Simulation summary

crystal	case	theory	remark	result
a-InGaZnO4 at a low density of 4.75 g/cm³	Ga atom (bonded to 4 O at 1.81 to 1.89 Å), pristine, quenched model 1	r2SCAN with semicore states	such values missed their lab check; a learned potential made the glass	quadrupole coupling C_Q of ⁷¹Ga -16.7 MHz
substitutional Zn at a top-layer Si site of Co/Si-terminated CoSi(100)	-	r2SCAN+rVV10 on rescaled rev-vdW-DF2 geometries	the same calculation in rev-vdW-DF2 missed its lab check on pure metals; the slab may have a lower magnetic state; the clean slab may be magnetic	substitution energy (Zn taken from solid Zn, Si returned to solid Si) 1.08 eV
β-Ga2O3	Se_O, O site (CN = 3, two octahedral Ga neighbors), charge state 0, defect density 1e20 cm^-3, mean over crystal directions	r2SCAN + T-matrix and Boltzmann transport	this method missed its lab check	lattice thermal conductivity at 300 K (with only the defect's mass change) 17.4 W/(m K); lattice thermal conductivity at 300 K (with only the defect's force-constant change) 16.8 W/(m K)
an isolated pair of neutral H and Ga atoms	lowest electronic state found, relative to the separate atoms	scalar-relativistic Hartree-Fock	not checked against measurements	interaction energy (0.05 Å apart) 6095.2 eV; interaction energy (0.07 Å apart) 3831.1 eV; interaction energy (0.1 Å apart) 2254.2 eV; interaction energy (0.125 Å apart) 1580.8 eV; interaction energy (0.15 Å apart) 1160.0 eV; interaction energy (0.2 Å apart) 672.5 eV
MeOH adsorbed on Ru(0001), with a quarter layer of O in hcp hollows (2×2)	molecularly adsorbed at 0.99 per nm²	r2SCAN+rVV10	-	net Bader charge on the adsorbate 0.07 e; work function change on adsorption -0.82 eV
Si-N bond-breaking reaction in wet etching of silicon nitride by aqueous F⁻ (cluster model Si(OH)2F-NHSiH3)	explicit solvation by 3 further H2O, 1 mol dm⁻³ etchant, by an associative mechanism	ωB97M-V/SMD//B3LYP-D4	this method missed its lab check	electronic energy of the third intermediate relative to the separated reactants (adduct) -42.3 kJ/mol; electronic energy of the fourth transition state relative to the separated reactants (Si-N breaks) -39.7 kJ/mol; electronic energy of the product complex relative to the separated reactants -99.4 kJ/mol
SiH4* dissociation to SiH3* + H* over Si-precovered, Si-terminated CoSi2(111) (16.1 adatoms/nm²)	slab area 1.12 × 10⁻¹⁴ cm² per cell	harmonic transition-state theory on rev-vdW-DF2	this method missed its lab check on clean surfaces' barriers	log10 of the forward rate constant in s⁻¹ (200 °C) 5.5; log10 of the forward rate constant in s⁻¹ (300 °C) 6.5; log10 of the forward rate constant in s⁻¹ (400 °C) 7.2; log10 of the backward rate constant in s⁻¹ (300 °C, per site at unit coverages) -0.2; log10 of the reaction probability per collision from the gas (300 °C) -5.5
gas-phase dissociative electron attachment e⁻ + Ti(iPr)Cl3 → TiCl3⁻ + iPr	-	B2GP-PLYP-D3(BJ)//ωB97X-D3(BJ)	not checked against measurements	thermochemical threshold energy at 0 K 0.18 eV
wurtzite-type GaN with indium substituted on 16.7% of the cation sites	(0001) epitaxial film, -2% biaxial strain, alloy modeled by one Ga40In8N48 SQS	r2SCAN+rVV10	not checked against measurements	electromechanical coupling kt² 1.1 %
As substituting for one Ta atom at a depth of 1.2 Å in Si-terminated TaSi2(10-12)	-	r2SCAN+rVV10 on rescaled rev-vdW-DF2 geometries	the same calculation in rev-vdW-DF2 missed its lab check on pure metals; metastable, as the impurity lies lower away from the site; reference state: metastable, as a structure with a displaced host atom lies lower	segregation energy (from the like site 4.2 Å deep, negative if this site is favored) -1.80 eV
amorphous In-Ga-Zn oxide (In:Ga:Zn = 2:2:1)	O atom (bonded to 2 Ga and 1 Zn at 1.87 to 2.10 Å), defect-free, quenched sample 2	r2SCAN	such values missed their lab check; a learned potential made the glass	quadrupole coupling C_Q of ¹⁷O 5.01 MHz; field-gradient asymmetry η 0.23
a 3-atom Ru cluster on chlorinated monoclinic HfO2(-111), with 2.3 terminal Cl and 6.9 bridging Cl per nm²	lowest form found, including any reaction with the surface	PBEsol	the same calculation in r2SCAN+rVV10 missed its lab check; may include a change of the surface itself; it reacts with the surface, and a lower structure may well be missing	binding energy per atom against isolated adatoms (positive if bound) 0.52 eV; energy per atom relative to the bulk metal 2.45 eV; binding energy per atom against free atoms (positive if bound) 5.31 eV